Computed values

[r2SCAN with HSE06 band edges] F4Pt (Fdd2, No. 43), Tm-for-Pt substitution (Tm(Pt)), under the most favorable growth conditions for the defect (remark: further charges may be stable): formation energy (EF = Eg/2) = 2.11 eV
[r2SCAN with HSE06 band edges] AsCuSr (P63/mmc, No. 194), La-for-Sr substitution (La(Sr)), under the most favorable growth conditions for the defect: formation energy (EF = Eg/2) = 0.80 eV
[r2SCAN+rVV10 with HSE06 band edges] CdSe4Zn3 (P-4m2, No. 115), Cd-on-Zn antisite defect (Cd(Zn)), 2f position, fractional coordinates 0.5, 0.5, 0.26, optimal growth conditions for forming this defect: formation energy (EF = Eg/2) = 0.08 eV
[r2SCAN with HSE06 band edges] MgMoO4·H2O (P-1, No. 2), Ce-for-Mg substitution (Ce(Mg)), under the most favorable growth conditions for the defect (remark: further charges may be stable): formation energy (EF = Eg/2) = 1.02 eV
[r2SCAN+rVV10 with HSE06 band edges] Rb2(C6HO4Cl2)2(C6H2O4Cl2)·6H2O (P-1, No. 2), missing C atom (V(C)), Wyckoff position 2i (0.48, 0.1, 0.15), chemical potentials set by the decomposition products: formation energy (EF = Eg/2) = -0.01 eV
[r2SCAN with HSE06 band edges] 3C-CSi (F-43m, No. 216), Sb-for-Si substitution (Sb(Si)), under the most favorable growth conditions for the defect (remark: further charges may be stable): formation energy (EF = Eg/2) = 2.54 eV
[r2SCAN with HSE06 band edges] O24P6SrZr4 (R-3, No. 148), N-for-O substitution (N(O)), 18f position, fractional coordinates 0.0, 0.18, 0.09, synthesis conditions most favouring the defect: formation energy (EF = Eg/2) = 1.93 eV
[r2SCAN with HSE06 band edges] CdCu2GeS2Se2 (Fmm2, No. 42), Nd-for-Cd substitution (Nd(Cd)), under the most favorable growth conditions for the defect: formation energy (EF = Eg/2) = 1.31 eV
[r2SCAN with HSE06 band edges] RhF3 (R-3c), interstitial Rh, in the growth that favours it most: formation energy (EF = Eg/2) = 4.04 eV
[r2SCAN with HSE06 band edges] PtSi3As2 (P1), Se on As's site, site 1a at 0.44 0.69 0.31, in the growth that favours it most (remark: further charges may be stable): formation energy (EF = Eg/2) = 0.59 eV
[r2SCAN with HSE06 band edges] perovskite CaS3Zr, missing S atom (V(S)), Wyckoff position 4c at (0.46, 0.25, 0.63), growth conditions giving the defect its lowest formation energy (remark: further charges may be stable): formation energy (EF = Eg/2) = 0.53 eV
[r2SCAN with HSE06 band edges] AgS3Ta (Cmcm, No. 63), vanadium-for-Ta substitution, under the most favorable growth conditions for the defect: formation energy (EF = Eg/2) = 1.27 eV